| Compound | Space group | Theory | Result |
|---|---|---|---|
| cubic AuNi₄S₈ | F-43m, no. 216 | r²SCAN | a 9.637 Å |
| Ni3CuO | Pm-3m | r²SCAN | a 3.734 Å |
| orthorhombic PtY₂Zn₃ | Pmm2, no. 25 | r²SCAN | a 3.598 Å; unit-cell parameter b 4.389 Å; c-axis length 7.593 Å |
| Al2PSb | Cm | r²SCAN | a 13.64 Å; unit-cell parameter b 4.115 Å; c-axis length 11.63 Å; cell angle beta (conventional cell) 115.2 degrees |